DFT results

PBEsol ΔSCF on r²SCAN+rVV10 geometries run on pristine NiSi(010) in the Pnma setting with b as the smallest lattice parameter, surface Ni atom (bonded to H and 4 Si, and to Si of the adsorbate; 0.1 Å below the adsorbate-free surface's top heavy atom) beside reacted SiH2 (split into SiH (on Ni and Si) and H (on Ni)), adsorbed at an areal density of 0.89/nm² (remark: its lab check passed, but had no case like this; the thin slab distorts; the surface is metastable, as it has a lower form; its calibration, in a metal, may not carry over; other products may be lower) finished: Fermi-referenced Ni 2p3/2 XPS binding energy calibrated to a single measured peak = 853.00 eV
r²SCAN ΔSCF on r²SCAN+rVV10 geometries run on clean (110)-oriented NiAl surface, surface Ni atom (bonded to 6 Al and 3 Ni, and to 2 N of the adsorbate; 0.1 Å below the adsorbate-free surface's top heavy atom) beside intact adsorbed N2O, adsorbed at an areal density of 1.08/nm² (remark: its lab check passed, but had no case like this; at best metastable, as a reacted form is lower) finished: Fermi-referenced Ni 2p3/2 XPS binding energy calibrated to a single measured peak = 852.57 eV, nickel 2p3/2 core-electron binding energy shift (ΔCEBE) from the same level in the substrate = -0.30 eV, initial-state contribution to the Ni 2p3/2 core-level shift relative to the substrate peak = -0.32 eV, final-state term of ΔEB(Ni 2p3/2) relative to the substrate peak = 0.02 eV